Calculated properties

When AlRbCl$_{4}$ [Pnma, no. 62] is calculated with r²SCAN+rVV10, the energy separation between the two highest valence bands is 0.00 eV.